Crystal & Symmetry & Case & Method & Remark & Result \\
\hline
LaPtAl & Pnma & - & HSE06 hybrid DFT & - & DOS near E_F (about ±0.4 eV) 0.416 states/eV per atom \\
RuCu3Zn4 & P4/mmm & substitutional aluminum on the zinc site (Al_Zn), site fraction 1/16 & OFR2 & - & DOS near E_F (about ±0.4 eV) 0.381 states/eV per atom \\
LaAu2Ge2 & I4/mmm & neutral missing gold atom (v_Au), supercell of 25 atoms & HSE06 hybrid DFT & - & DOS near E_F (about ±0.4 eV) 0.261 states/eV per atom \\
Ga2AlN2P & P63mc & - & HSE06 hybrid DFT & - & DOS near E_F (about ±0.4 eV) 0.027 states/eV per atom; Voigt–Reuss–Hill shear modulus 81.08 GPa; VRH-averaged elastic modulus E 204.5 GPa; second-order elastic constant C11 251.3 GPa; second-order elastic constant C12 88.46 GPa; second-order elastic constant C13 75.39 GPa \\
SiC & Cm & B substituting for C (site 3 of 7), 7.14% B & GFN1-xTB (tight binding) & - & DOS near E_F (about ±0.4 eV) 0.049 states/eV per atom \\
PdAg3 & P63/mmc & neutral palladium antisite on the silver site (Pd_Ag), supercell of 24 atoms & AM05 & doubtful & DOS near E_F (about ±0.4 eV) 0.339 states/eV per atom \\
Hf3ZrSe3Te5 & P3m1 & - & rev-vdW-DF2 & - & DOS near E_F (about ±0.4 eV) 0.201 states/eV per atom \\
CsCl-type ruthenium monoaluminide & - & substitutional copper on the aluminum site (Cu_Al), site fraction 1/16 & DFT-LDA & - & DOS near E_F (about ±0.4 eV) 0.816 states/eV per atom \\
Pb2TiNbO6 & Fm-3m & substitutional aluminum on the lead site (Al_Pb), site fraction 1/8 & DFT (PBEsol) & - & DOS near E_F (about ±0.4 eV) 0.204 states/eV per atom \\
WAu9Sn2 & P1 & short dopant–dopant distance & HISS & - & DOS near E_F (about ±0.4 eV) 0.302 states/eV per atom \\
Ti10Ga6C & P-31m & - & AM05 & - & DOS near E_F (about ±0.4 eV) 0.928 states/eV per atom \\
Ca5Ir3O12 & P-62m & substitutional iron on the iridium site (Fe_Ir), site fraction 1/6 & DFT-LDA & - & DOS near E_F (about ±0.4 eV) 0.612 states/eV per atom; spin polarization near the Fermi level -1.32 %; total magnetic moment per cell 3.593 μB; maximum spin magnetic moment on a single atom 2.991 μB \\
La2Pd3AuP4 & P-4m2 & neutral gold antisite on the palladium site (Au_Pd) (4-fold site), supercell of 40 atoms & r2SCAN meta-GGA & - & DOS near E_F (about ±0.4 eV) 0.326 states/eV per atom \\
La4PtSeS2 & P2/m & - & DFT-LDA & - & DOS near E_F (about ±0.4 eV) 0.683 states/eV per atom \\
Mg5Pd & P4/mmm & neutral missing palladium atom (v_Pd), supercell of 24 atoms & rMS-RPBEl & - & DOS near E_F (about ±0.4 eV) 0.378 states/eV per atom \\
YSb4Te7 & P-3m1 & neutral missing tellurium atom (v_Te) (site 1 of 4), supercell of 36 atoms & r²SCAN+D3(BJ) & - & DOS near E_F (about ±0.4 eV) 0.275 states/eV per atom \\
Ti4NiAgAl6 & Imm2 & - & optB86b-vdW & - & DOS near E_F (about ±0.4 eV) 0.703 states/eV per atom \\
1T-ZrTe2 & P-3m1 & Hf substituting for Zr, 1 in 9 & DFT-LDA & - & DOS near E_F (about ±0.4 eV) 0.333 states/eV per atom \\
Zr6VSb2 & P31m & substitutional lead on the antimony site (Pb_Sb), site fraction 1/6 & MS-PBEl & - & DOS near E_F (about ±0.4 eV) 0.873 states/eV per atom \\
Ca6Mg2O & Fm-3m & substitutional chlorine on the oxygen site (Cl_O), site fraction 1/4 & r²SCAN+rVV10 & - & DOS near E_F (about ±0.4 eV) 0.742 states/eV per atom \\
AgCu4 & C2/m & - & HISS & - & DOS near E_F (about ±0.4 eV) 0.196 states/eV per atom \\
Pt9Sn2Bi & P4/mmm & neutral bismuth antisite on the platinum site (Bi_Pt) (site 4 of 4), supercell of 24 atoms & rev-vdW-DF2 & - & DOS near E_F (about ±0.4 eV) 0.544 states/eV per atom \\
NbW3S4Se4 & P-6m2 & - & rev-vdW-DF2 & - & DOS near E_F (about ±0.4 eV) 0.248 states/eV per atom \\
Sc5HfN6 & C2/m & substitutional molybdenum on the scandium site (Mo_Sc) (site 1 of 3), site fraction 1/15 & r²SCAN+SOC & - & DOS near E_F (about ±0.4 eV) 0.153 states/eV per atom \\
MnNiSTe & R3m & neutral manganese antisite on the tellurium site (Mn_Te), supercell of 28 atoms & r2SCAN meta-GGA & doubtful & DOS near E_F (about ±0.4 eV) 0.435 states/eV per atom; spin polarization near the Fermi level 46.59 %; total magnetic moment per cell 29.92 μB; maximum spin magnetic moment on a single atom 4.412 μB \\
Hf2VN3 & P-3m1 & Ti substituting for V, 1 in 4 & MS-PBEl & doubtful & DOS near E_F (about ±0.4 eV) 0.421 states/eV per atom \\
Zr5Te6 & P-3m1 & - & HSE12s & - & DOS near E_F (about ±0.4 eV) 0.454 states/eV per atom \\
TaNb14Ir & Cmmm & neutral Nb vacancy (site 6 of 6), 32-atom cell & DFT-LDA & - & DOS near E_F (about ±0.4 eV) 1.157 states/eV per atom \\
CaCuSn & Pnma & neutral tin antisite on the calcium site (Sn_Ca), supercell of 24 atoms & r2SCAN meta-GGA & - & DOS near E_F (about ±0.4 eV) 0.415 states/eV per atom \\
Cr3Si-type Nb3Si & - & substitutional platinum on the silicon site (Pt_Si), site fraction 1/8 & HSE06 hybrid DFT & - & DOS near E_F (about ±0.4 eV) 0.760 states/eV per atom \\
Zr3Nb2TaGe4 & P2/m & - & DFT (PBEsol) & - & DOS near E_F (about ±0.4 eV) 0.409 states/eV per atom; mixing energy relative to Zr5TaGe4 and Nb5TaGe4 in the P4/m structure -10.92 meV/atom \\
Sr2PdNi3As4 & P-4m2 & substitutional antimony on the arsenic site (Sb_As) (site 3 of 3), doped with 5% antimony & r²SCAN+rVV10 & - & DOS near E_F (about ±0.4 eV) 0.538 states/eV per atom \\